DFT results

in-diffusion of F at Ru/Si-terminated CsCl-structured RuSi(110), F coverage 1.4 atoms/nm², from the most stable surface site to the most stable subsurface site up to 2.15 Å deep
functional: r²SCAN+rVV10 + harmonic transition-state theory on rescaled rev-vdW-DF2 geometries and vibrations
remark: not checked against measurements; the shallow and deep sites lie at nearly one depth; rough, as the saddle is mainly a motion of other atoms; the saddle leads to a state with a displaced host atom
log10 k (k in s⁻¹) at 200 °C: -46.6
log10 k (k in s⁻¹) at 300 °C: -36.4
log10 k (k in s⁻¹) at 400 °C: -29.2